Calculated properties

compound; symmetry; case; method; remark; net moment [μB/atom]
monoclinic MnCoPt2Ni2(001); P2/m, No. 10; 12.7 Å film; r²SCAN; -; 1.3
orthorhombic V4Nb2MoWTe16; Amm2, No. 38; -; r²SCAN+rVV10; doubtful: the cells may be in different spin or electronic states, so their differences needn't come from the stated change; 0.2
RbTiSe2; -; (001) film, about 8 Å thick (on the ordered crystal's own axes), with Te for the outermost Se; GGA-PBEsol; -; 0.2
triclinic Mn2FePtNi6Pd2; P1, No. 1; -; r²SCAN+rVV10; -; 1.3